Computed values

Q: What does DFT-r2SCAN give for the (10-11) surface of skutterudite Co₂Ge₃S₃ (top layer Ge₂S₂, then GeS₂, from the bulk band edges)?
A: The ionization potential is 5.0 eV.

When SiO2 (amorphous) is measured, the ionisation energy is 9.4 eV.
Task: estimate the DFT-HSE06 result for the (21-30) surface of SiO2 in P6322 (ending in O over Si2O, O and O, from the bulk band edges).
Answer: ionization potential 10.7 eV

Task: estimate the DFT-HSE06 result for the (0 0 1) surface of Ca₂MnHfO₆ in P2₁/c (top layer 2 O, then MnHf, from the bulk band edges).
Answer: ionization potential 7.2 eV

Q: What does DFT-r2SCAN give for the (1 1 0) surface of antifluorite Mg₂C (top layer half a plane of Mg₂C, then Mg₂C, from the bulk band edges)?
A: The ionization potential is 3.9 eV.

Task: estimate the DFT-HSE06 result for the (01-11) surface of Bi2Mg4O9 in P-3c1 (ending in O over Mg and O, from the bulk band edges).
Answer: ionization potential 7.2 eV

Task: estimate the r2SCAN+rVV10 result for the (1 0 0) surface of B₂S₃ in P2₁/c (top layer B, then 2 S and B, from the bulk band edges).
Answer: ionization potential 6.6 eV

Task: estimate the DFT-HSE06 result for the (0 0 1) surface of CsAg₃Se₂ in C2/m (top layer Cs, then Se, from the bulk band edges).
Answer: ionization potential 2.8 eV

Task: estimate the r2SCAN+U result for the (1 2 -1) surface of Ca₂MnVO₆ in P2₁/m (top layer half a plane of O, then half a plane of O and O, from the bulk band edges).
Answer: ionization potential 5.9 eV

Q: What does DFT-HSE06 give for the (001) surface of Ba3Zr2S7 in I4/mmm (ending in S over Ba, from the bulk band edges)?
A: The ionization potential is 4.7 eV.

Task: estimate the DFT-r2SCAN result for the (001) surface of AgCuAl2Se4 in I-42m (ending in Ag (out of AgCu) over 2 Se, from the bulk band edges).
Answer: ionization potential 4.6 eV

Q: What does DFT-HSE06 give for the (0001) surface of K₃As in P6₃/mmc (top layer K, then KAs, from the bulk band edges)?
A: The ionization potential is 2.4 eV.

Task: estimate the DFT-HSE06 result for the (100) surface of Mg2CdZn2Se5 in Imm2 (ending in Mg2CdZn2Se5 over Mg2CdZn2Se5, from the bulk band edges).
Answer: ionization potential 6.2 eV